First-principles data

Fe₄Ti₅Hf (P4/mmm) by r2SCAN meta-GGA => ε″ (interband, 0.5 eV) 53, ε″ (interband, 0.75 eV) 35, ε″ (interband, 1 eV) 31, ε″ (interband, 1.25 eV) 27, ε″ (interband, 1.5 eV) 26, ε″ (interband, 2 eV) 33
MoFe2B4 (Immm) by r2SCAN meta-GGA => ε″ (interband, 3 eV) 17, ε″ (interband, 5 eV) 10
SrMgAu2 (Pnma) by r2SCAN meta-GGA => ε″ (interband, 3 eV) 6.3, ε″ (interband, 5 eV) 3.8
In₅La₄Ge₂ (P2/m) by r2SCAN meta-GGA => ε″ (interband, 0.5 eV) 47, ε″ (interband, 0.75 eV) 35, ε″ (interband, 1 eV) 33, ε″ (interband, 1.25 eV) 27, ε″ (interband, 1.5 eV) 25, ε″ (interband, 2 eV) 18
Pt₃SrSi₂ (P6₃/mmc) by r2SCAN meta-GGA => ε″ (interband, 3 eV) 7.9, ε″ (interband, 5 eV) 6.6
Fe₃VSc₂ (P6₃/mmc) by r2SCAN meta-GGA => ε″ (interband, 0.5 eV) 50, ε″ (interband, 0.75 eV) 48, ε″ (interband, 1 eV) 41, ε″ (interband, 1.25 eV) 32, ε″ (interband, 1.5 eV) 28, ε″ (interband, 2 eV) 21
La2Ni4AlP3 (P-4m2) by r2SCAN meta-GGA => ε″ (interband, 3 eV) 11, ε″ (interband, 5 eV) 9.5
PtPd₂Ni (P4/mmm) by r2SCAN meta-GGA => ε″ (interband, 3 eV) 11, ε″ (interband, 5 eV) 4.7